Simulation summary

Formula & Space group & System & Functional & Result \\
\hline
NaCu$_{3}$TiSe$_{4}$ & P$\bar{4}$3m & temperature: 600, doping: 21 & scattering in proportion to the density of states in r²SCAN with spin-orbit coupling & thermopower at 600 K for electron doping of 10²¹ cm⁻³ in the DOS scattering model -106 uV/K; Seebeck coefficient at 600 K and a hole concentration of 10²¹ cm⁻³ with a scattering rate proportional to the density of states 60 uV/K \\
HgICl & Cm & - & rev-vdW-DF2 & density 5.78 g/cm^3 \\
TiTaMo$_{2}$ & Fm$\bar{3}$m & - & r²SCAN & ΔE$_{f}$ -0.10 eV per atom \\
CuSnTaS$_{5}$ & P2$_{1}$/m & - & r²SCAN+rVV10 & minimum CB to CB+1 separation ΔE$_{min}$ around the CBM 0.05 eV; closest approach in energy of the top valence band to the next lower band around the VBM 0.13 eV; in-plane m*$_{h}$,min 0.47 mₑ; maximum-to-minimum intralayer m$_{h}$* ratio 18.9 \\